Calculated properties

Mn solute at the (10-13)[1-210] symmetrical tilt grain boundary in hcp Ru, 1 solute atom per 0.67 nm² by DFT-r2SCAN (remark: not checked against measurements; the host has moments that may be an artifact) -> E(solute at its as-cleaved free-surface site) − E(solute on a substitutional site in bulk Ru) -0.92 eV